Computed values

With r2SCAN+D3(BJ), we obtain for O1-NiO2 (-1.5% axial strain in the [0001] direction) a calculated smallest direct gap of 1.492 eV.
Calculations on OsInO4 (#14) with HSE06 (remark: doubtful: the run may have ended in a false, metastable or unconverged electronic or spin state) yield a largest spin moment on one atom of 0.764 μB.
With PBEsol, we obtain for B5N3As2 (Cm) a formation energy of -0.27 eV/atom.
With HSE06, we obtain for Ta3Hf4 (#139) a calculated band gap of 0.00 eV.
Calculations on Y2MnNi4As3 (P-4m2) with PBEsol (remark: without LO-TO splitting) yield a highest zone-center phonon frequency of 295 cm-1.
With AK13, we obtain for C17H22B10 (#2) (at p = 1 GPa) (remark: doubtful) a hole mass (harmonic mean over directions) of 6.295 m_e.
With HSE06, we obtain for Ba2TaGeO6 (#123) a lowest optical phonon at the zone centre (negative if imaginary) of -165.2 cm⁻¹.
Calculations on TiNbAu8 (P4/m) with HSE06 yield a calculated band gap of 0.00 eV.
Calculations on FeCo5Li2 (#139) (-0.8% axial strain in the [100] direction) with r2SCAN yield a net magnetic moment of 1.36 μB/atom.
With r2SCAN+D3(BJ), we obtain for C30H12S4 (P-1) (remark: without LO-TO splitting) a highest zone-center phonon frequency of 3262 cm-1.
With r2SCAN, we obtain for Sn3Zn3SeTe5 (#10) a volume of 26.9 Å³/atom.
Calculations on L12 PtNi3 (#221) ((111)-plane biaxial strain: +2%, cell clamped out of plane) with LDA yield a density of states within about 0.2 eV of the Fermi level of 1.692 states/eV per atom, a mean Fermi velocity of 2.477 10⁵ m/s, a spin polarisation near the Fermi level of -61.03 %, a largest spin moment on one atom of 0.672 μB, an energy relative to the unstrained cell of 15.39 meV/atom and a mean in-plane stress, positive in tension of 10.91 GPa.